{"formula": "BiAgBaCl₆", "sg": "P-31c", "xc": "r2SCAN+rVV10", "shortest Bi–Cl bond length [Å]": 2.72, "shortest Ag–Cl bond length [Å]": 2.77, "shortest Ba–Cl bond length [Å]": 3.06}
{"formula": "TaSnCsS₅", "sg": "P-1", "xc": "r2SCAN+rVV10", "per-atom electron population of the occupied S(3p) states": 4.6, "occupied S 3p band centre relative to the VBM [eV]": -1.94}
{"formula": "C₁₂H₈I₄N₂O₂Ru", "sg": "P-1", "xc": "r2SCAN+rVV10", "volume per atom [Å³/atom]": 15.8}
{"formula": "PtTi₂Si₂", "sg": "C2/m", "xc": "r2SCAN", "formation energy per atom [eV/atom]": -0.87}